First-principles data

Ru₂CoAl₃ in P4/nmm, #129, neutral Ru-on-Al antisite (8-fold site), 24-site supercell
functional: DFT-r2SCAN
average outward movement of the atoms coordinating the defect site: 0.013 Å
maximum host-atom displacement: 0.043 Å

TaSn₂ in I4/mcm, #140, neutral vacant Ta site, 24-site supercell
functional: DFT-r2SCAN
average outward movement of the atoms coordinating the defect site: 0.004 Å
maximum host-atom displacement: 0.084 Å